Calculated properties

HSE06 predicts that Pt2VTe6 (C2/m) has a maximum local spin moment of 1.971 μB.
PET-OMAD-S (machine-learned potential) gives Ba2SrCaTi4O12 (I4/mmm) (-2% biaxial strain in the (110) plane) an elastic strain energy of 11.08 meV atom⁻¹ and a half-trace of the in-plane stress tensor (compression negative) of -7.648 GPa.
PBEsol gives Co3RuGeSi3 (R3) (+1.5% isotropic strain within the (0001) plane) a DOS within ~0.2 eV of EF of 0.665 states/eV per atom, a degree of spin polarisation around EF of -41.29 %, a maximum local spin moment of 0.268 μB and an elastic strain energy of 5.961 meV atom⁻¹.
PBE predicts that NbBiNaKO6 (Pmmm) (remark: doubtful) has a DOS within ~0.2 eV of EF of 0.098 states/eV per atom.
MACE-MPA-0 (machine-learned potential) predicts that HgCdTe2 (P3m1) has an average volume per atom of 36.9 Å3/atom.
PBE predicts that Al9Ru2 (P21/c) (under 3 GPa) has a DOS within ~0.4 eV of EF of 0.374 states/eV per atom.
r2SCAN+D4 gives CaCl2-type calcium bromide (Pnnm) a low-frequency dielectric constant of 6.8.
AM05 gives AlScLa2O6 (P-6m2) a heat of formation of -3.39 eV/atom.
PBE predicts that Al4CoTi (R-3m) has a DOS within ~0.2 eV of EF of 0.808 states/eV per atom.
LAK gives Nb2SeTe3 (P3m1) (remark: doubtful: it includes the strain energy of another functional's geometry) a heat of formation of -0.48 eV/atom.
r2SCAN+rVV10 gives PdPt2Si (P21/m) (lattice parameters set to Pt2GeSi values) a DOS within ~0.2 eV of EF of 0.439 states/eV per atom.
GFN1-xTB (tight binding) gives Al4GaP5 (I-4m2) (+1% biaxial strain parallel to (001), zero out-of-plane strain) an elastic strain energy of 1.977 meV atom⁻¹ and a half-trace of the in-plane stress tensor (compression negative) of 1.453 GPa.
rev-vdW-DF2 predicts that scheelite strontium tungstate (under 2.5 GPa) has an average volume per atom of 14.4 Å3/atom.
PBEsol predicts that CdNa6I8 (Fm-3m) has a bulk elastic modulus of 14 GPa.
PBEsol gives SnSi4 (Cm) (+1.2% isotropic strain within the (001) plane) a lattice parameter along the a axis of 6.993 angstrom, a unit-cell edge length b of 4.047 angstrom, a c of 16.46 angstrom, a mass per unit volume of 3.328 g/cm³, an average nearest-neighbor distance of 2.401 angstrom and a shortest Sn nearest-neighbour distance of 2.526 angstrom.
PBEsol predicts that In6WO12 (R-3) (+0.75% biaxial strain in the (0001) plane) has an εzz (z normal to the (0001) plane) of -0.657 %.
PBEsol gives KLaFeTaO6 (P4mm) (on the lattice of KLaAlTaO6) an average nearest-neighbor distance of 2.070 angstrom and a ⟨d⟩ from the Fe site to its 6 NNs of 1.955 angstrom.
MACE-MPA-0 (machine-learned potential) gives Ni4CoSi10 (C2/m) a wavenumber of the lowest-lying optical phonon at the Brillouin zone centre (negative if imaginary) of 96.76 1/cm.
PBEsol predicts that cadmium(II) sulfate (I-4) (remark: without LO-TO splitting) has a highest phonon wavenumber at q = 0 (without LO–TO splitting) of 1050 1/cm.
PET-OMat-S+D3(BJ) (machine-learned potential) gives Cd3PbSe4 (Cm) a Voigt–Reuss–Hill shear modulus of 9.69 GPa, a Young's modulus (Voigt–Reuss–Hill average) of 26.37 GPa, a Poisson's ratio from the Hill-averaged bulk and shear moduli of 0.361, a longitudinal sound speed in the polycrystalline material of 2.679 km s⁻¹, a vt (polycrystal) of 1.249 km s⁻¹ and a Debye temperature from elastic wave velocities of 136.7 K.
PET-OMAD-S+D3(BJ) (machine-learned potential) predicts that lead scandium niobate (Amm2) ([100] axis strained uniaxially by +1%) has an average volume per atom of 13.4 Å3/atom.
PBE0@PBE gives TaK3O8 (I-42m) a calculated lowest direct band-gap energy E_dir of 6.484 eV.
PET-OMat-S (machine-learned potential) gives eta2-CuAl (C2/m) (+2.4% biaxial strain parallel to (001), zero out-of-plane strain) an elastic strain energy of 12.65 meV atom⁻¹ and a half-trace of the in-plane stress tensor (compression negative) of 5.636 GPa.
LAK predicts that Ni3CoGeSi3 (Pm) has a DOS within ~0.2 eV of EF of 0.268 states/eV per atom.
LAK gives Ti3C2Ge (P63/mmc) a DOS within ~0.4 eV of EF of 0.301 states/eV per atom.
PET-OMat-S (machine-learned potential) gives Fe5NiO8 (R-3m) (+1% biaxial strain in the (0001) plane) (remark: not the ground state) an elastic strain energy of 1.890 meV atom⁻¹ and a half-trace of the in-plane stress tensor (compression negative) of 2.812 GPa.
PBEsol predicts that beta-cobalt has a Debye temperature from elastic wave velocities of 531.1 K. As measured, Co (Fm-3m) has a Debye temperature of 410 K (cubic).
PBE predicts that PtNiGeSi (P21/m) (-2.25% biaxial strain in the (100) plane, other dimensions held) has an average nearest-neighbor distance of 2.336 angstrom, a shortest Si nearest-neighbour distance of 2.262 angstrom and a maximum first-shell bond length around silicon of 2.449 angstrom.
vdW-DF-cx gives LuMg (Pm-3m) (remark: without LO-TO splitting) a highest phonon wavenumber at q = 0 (without LO–TO splitting) of 230 1/cm.
PET-OMAD-S (machine-learned potential) predicts that GaScN2 (R-3m) has an average volume per atom of 10.3 Å3/atom.
PBE+U gives Mn4La2Ba2O11 (Cmmm) a maximum local spin moment of 3.880 μB.
MACE-MPA-0 (machine-learned potential) predicts that strontium hexaboride (Pm-3m) has a bulk elastic modulus of 160 GPa.